Computed values

adsorbed CH2CH2I on Ru(0001) with preadsorbed CH2CHCH2 at 2.9 per nm², supercell area of 1.02 nm² / rev-vdW-DF2 (remark: an adsorbed state may be short-lived) / shortest bond from adsorbate C to surface Ru 2.21 Å / shortest bond from adsorbate I to surface Ru 2.68 Å / longest C-H bond length within the adsorbate 1.11 Å / C-C bond length within the adsorbate 1.48 Å / C-I bond length within the adsorbate 2.31 Å